- C4H9NS3 (space group P2_12_12_1): DD-PBE0 calculated lowest direct band-gap energy E_dir 3.912 eV
- Ge3 N4 O2 Si1 (space group P1), (001) biaxial strain, ε = +1.5%: r2SCAN+rVV10 calculated lowest direct band-gap energy E_dir 3.657 eV
- Pb3 S4 Sn1 (space group Pmn2_1): vdW-DF-cx calculated lowest direct band-gap energy E_dir 0.886 eV
- C1 Na2 O3 (space group P6_3/mmc), (0001) biaxial strain, ε = -1%: HSE06 calculated lowest direct band-gap energy E_dir 4.967 eV, strain energy per atom 1.043 meV per atom, average in-plane normal stress (+ tensile, − compressive) -1.363 GPa